Simulation summary

- Si, ($\mathrm{Ga_{Si}}$–$\mathrm{Co_{i}}$) defect complex, charge 0, spin 1, about C3v symmetry, nucleus: Si with 4 Si at 2.36 to 2.39 Å and 1 Co at 2.75 Å, 2.75 Å from the atom with the most spin, mean of 3 alike: PBEsol on HSE06 geometries (remark: the isotropic part lacks core polarization) isotropic hyperfine interaction with the ²⁹Si nucleus -9.02 MHz, anisotropic HF interaction constant b for ²⁹Si (defined by A∥ = a + 2b) -1.30 MHz